Computed values

Q: What does DFT-r2SCAN give for KCoC4O4 [C2/c]?
A: The nearest neighbours (C–O) is 1.15 Å, the nearest neighbours (Co–C) is 1.73 Å and the nearest neighbours (K–O) is 2.75 Å.

Task: estimate the DFT-r2SCAN result for Co5GaAl4 [P4/mmm].
Answer: nearest neighbours (Co–Al) 2.45 Å and nearest neighbours (Co–Ga) 2.46 Å